compound  space group  system  functional  remark  result
Pca2_1 ZrO2 (001) slab in vacuum (6 cation layers)  -  polar axis c, with 2 HCl taken up on each face per 27 Å² cell, faces named by its polarization as cut  r2SCAN+rVV10  not checked against measurements; the film left that phase as it relaxed, and what it became depends on the search  interlayer relaxation between cation layers 1 and 2 relative to the bulk (numbered from the positive polar surface) -8.3 %; interlayer relaxation between cation layers 2 and 3 relative to the bulk (numbered from the positive polar surface) 6.8 %; interlayer relaxation between cation layers 3 and 4 relative to the bulk (numbered from the positive polar surface) -7.3 %; interlayer relaxation between cation layers 4 and 5 relative to the bulk (numbered from the positive polar surface) 6.8 %; interlayer relaxation between cation layers 5 and 6 relative to the bulk (numbered from the positive polar surface) -8.3 %
Si2N2O  Cmc2_1  (Al_Si + v_N) complex, charge +1, spin 1/2, about C1 symmetry, nucleus: N with 3 Si at 1.69 to 1.74 Å, 1.69 Å from the atom with the most spin  DD-PBE0 on HSE06 geometries  this charge is never the stable one; not fully relaxed  isotropic hyperfine parameter A_iso of ¹⁴N 13.0 MHz; ¹⁴N anisotropic hyperfine constant b (A∥ = a + 2b) 2.86 MHz; ¹⁴N nuclear quadrupole coupling constant -2.28 MHz; Voronoi atomic spin population ρ 0.053 electrons
pair of neutral Ne and As atoms in vacuum  -  lowest electronic state found, relative to the separate atoms  scalar-relativistic LDA  not checked against measurements  interatomic potential energy U(r) at r = 0.15 Å 10958.0 eV; interatomic potential energy U(r) at r = 0.2 Å 6319.0 eV; interatomic potential energy U(r) at r = 0.25 Å 4040.4 eV; interatomic potential energy U(r) at r = 0.3 Å 2653.9 eV; interatomic potential energy U(r) at r = 0.35 Å 1798.0 eV; interatomic potential energy U(r) at r = 0.4 Å 1256.6 eV
MoCl5* dissociation to MoCl4* + Cl* on Cl/Mo(110) with an initial coverage of 5.3 Cl atoms/nm²  -  1.12 nm² cell  rev-vdW-DF2  this method missed its lab check on clean surfaces' barriers; the layer rearranges into a higher form than its reference, and a lower one may exist; it may split as it lands; the barrier may be too low, as DFT didn't follow the whole path  energy barrier for the surface reaction from the adsorbed initial state 0.25 eV; reverse barrier height, E_b,rev, from products at infinite separation on the surface 1.26 eV
Pca2₁ HfO2 with 6.25% Ca on cation sites, compensated by vacancies on 3.12% of O sites  -  (111) film at -2% biaxial strain, one quasi-random Hf30Ca2O62 cell, single domain, axis 1 the long one and 3 along the polarization as counted from fluorite  DFT-PBEsol  not checked against measurements  effective thin-film piezoelectric coefficient d33,f (substrate-clamped, along the surface normal) -3.84 pm/V
the gas-phase oxidative addition Ir(acac) + CH3OH → IrH(CH3O)(acac)  -  acac: acetylacetonate  ωB97X-D3(BJ)  -  Ir Hirshfeld charge (product) 0.23 e
methyl-functionalized amorphous SiO2 (model of SiOCH) with 2.8 Si-CH3/nm² and 1.4 OH/nm²  -  reaction O-H* + AlEt3 → O-AlEt2* + C2H6 (AlEt3 = triethylaluminium) at a full inhibitor layer of (dimethylamino)trimethylsilane (bound by SiMe3(NMe2) + H* → SiC3H9* + C2H7N; 0.7 per nm²), 1.45 nm² cell, gas at 10 Pa  transition-state theory on r2SCAN+rVV10  not checked against measurements; one patch of a glass that a learned potential made; the slab may have a lower form; with estimated vibrations  Arrhenius activation energy referenced to the adsorbed state at 250 °C 1.24 eV; log₁₀ of the Arrhenius prefactor for the surface reaction starting from the adsorbed state, in s⁻¹, at 250 °C 13.0; log10[k(250 °C)/s⁻¹] for the adsorbed precursor state reacting 1.1; log10(k_rev/s⁻¹) at 250 °C -8.1; E_a,des of the gaseous product at 250 °C (Arrhenius) 0.21 eV; log10(ν_des / s⁻¹) of the gaseous product at 250 °C 14.9
gaseous P(OEt)3  -  name: triethoxyphosphine  r2SCAN-D4//ωB97X-D3(BJ)  not checked against measurements  first vertical ionization energy 8.52 eV; adiabatic ionization potential 7.51 eV